DFT results

crystal, space group, system, theory, "nearest-neighbour Mo–P distance, charge state +3 [Å]", "nearest-neighbour Mo–P distance, charge state +2 [Å]"
zinc-blende InP, "F4̄3m, No. 216", Mo interstitial defect (Moᵢ), DD-RSH-CAM, 2.44, 2.49